Computed values

Cl_O in monoclinic ZrO2 (P2_1/c, monoclinic) (charge +2, spin 1/2, on the O site with 3 Zr at a mean 2.09 Å, about C1 symmetry, nucleus: Zr with 6 O at 2.02 to 2.33 Å and 1 Cl at 2.45 Å, 2.33 Å from the atom with the most spin) was studied in PBEsol on HSE06 geometries (remark: this charge is never the stable one; the isotropic part lacks core polarization), where its axial hyperfine parameter b of ⁹¹Zr (defined by A∥ = a + 2b) equals -1.20 MHz.
Within r2SCAN on HSE06 geometries, V_Si in zircon (ZrSiO4) (charge -3, spin 1/2, about Cs symmetry, nucleus: Zr with 8 O at 2.06 to 2.27 Å, 2.06 Å from the atom with the most spin) (remark: this charge is never the stable one; the isotropic part lacks core polarization; in a test radical the isotropic part was over 25% off the all-electron value) is found to have an axial hyperfine parameter b of ⁹¹Zr (defined by A∥ = a + 2b) of -2.88 MHz.
Within HSE06 hybrid DFT, Al on Hf's site next to a vacancy of O in HfZrO4 (Pc) (polar orthorhombic phase, Hf and Zr in alternate (001) planes, charge +2, spin 1/2, on the O site with 2 Hf and 2 Zr at a mean 2.19 Å, about C1 symmetry, nucleus: Zr with 6 O at 2.01 to 2.23 Å, 3.22 Å from the atom with the most spin) (remark: the isotropic part lacks core polarization) is found to have an axial hyperfine parameter b of ⁹¹Zr (defined by A∥ = a + 2b) of 0.21 MHz.
Zr_i in Si (charge +1, spin 3/2, about Td symmetry, nucleus: Zr with 10 Si at 2.52 to 2.81 Å, part of the defect and with the most spin) was studied in PBEsol on HSE06 geometries (remark: hardly checked against measurements for such a metal; the orbital term is left out, and may be large; the isotropic part lacks core polarization), where its axial hyperfine parameter b of ⁹¹Zr (defined by A∥ = a + 2b) equals 0.00 MHz.